First-principles data

ordered RuGe₀.₇₅Si₀.₂₅ in R3, ε_biax = +1% in the (0001) plane by DFT-r2SCAN => E_strain 3.362 meV per atom, mean in-plane stress (negative in compression) 3.967 GPa